First-principles data

## single Nb atom on freestanding pristine monolayer 1H-WSe2, as adsorbed
r2SCAN+rVV10 results
QTAIM charge of Nb: 0.78 e
Nb magnetic moment (Hirshfeld): 3.11 μ_B
total magnetization: 5 μ_B
shortest Nb-Se distance: 2.54 Å
shortest Nb-W distance: 3.14 Å

## one Nb atom on free-standing graphene with a six-atom hole (one ring) whose 6 rim atoms each carry one F, where it lands
r2SCAN+rVV10 results
QTAIM charge of Nb: 1.04 e
Nb magnetic moment (Hirshfeld): 2.52 μ_B
total magnetization: 3 μ_B
shortest Nb-C distance: 2.04 Å
shortest Nb-F distance: 2.29 Å

## isolated Nb atom on substrate-free 1H-NbS2 single layer with a through-thickness S divacancy, one S atom missing from each face at the same lateral site, as adsorbed
rev-vdW-DF2 results
QTAIM charge of Nb: 0.65 e
Nb magnetic moment (Hirshfeld): 0.00 μ_B
total magnetization: 0 μ_B
shortest Nb-S distance: 2.43 Å
shortest Nb–Nb interatomic distance: 2.51 Å

## AlRu (Pm-3m, #221), Nb on Al's site at the top of the slip by [001] on (110)
r²SCAN results
remark: this method probably overstates the magnetism
niobium Bader net charge at the nearest site to the fault plane: 1.29 e
d_min(Nb–X) at the site nearest the fault plane, X = any neighboring atom: 2.491 Å
Bader charge on Nb in the bulk-like region far from the fault: 1.37 e
nearest-neighbor distance of Nb far from the fault: 2.62 Å

## TiSi2 (Fddd, #70), diffusion of interstitial Nb, lattice constants ordered as a < b < c
r²SCAN results
Bader charge of Nb in the lowest-energy configuration: 0.72 e
magnetic moment of the niobium atom in the minimum-energy configuration: 0.0 μ_B
defect-induced volume change upon relaxation, lowest-energy state: 25.1 Å^3
nearest niobium-titanium separation in the lowest-energy state: 2.55 Å
nearest niobium-silicon separation in the lowest-energy state: 2.55 Å

## lone Nb atom on a substrate-free pristine InSe single layer, as adsorbed
r2SCAN+rVV10 results
QTAIM charge of Nb: 1.29 e
Nb magnetic moment (Hirshfeld): 0.85 μ_B
total magnetization: 1 μ_B
shortest Nb-Se distance: 2.54 Å
shortest Nb-In distance: 2.68 Å

## TiN (Fm-3m, #225), Nb on Ti's site at the coherent twin boundary through the cations on (111)
r²SCAN results
niobium Bader net charge at the nearest site to the fault plane: 1.70 e
d_min(Nb–X) at the site nearest the fault plane, X = any neighboring atom: 2.178 Å
Bader charge on Nb in the bulk-like region far from the fault: 1.90 e
nearest-neighbor distance of Nb far from the fault: 2.162 Å
relaxation volume far from the fault: 2.7 Å^3

## rutile SnO2, pair made of Nb on the Sn site and N on the O site, charge 0, atom: Nb with 1 N at 1.86 Å and 5 O at 2.02 to 2.19 Å, part of the defect
r²SCAN results
ground-state q_Bader(Nb): 2.75 e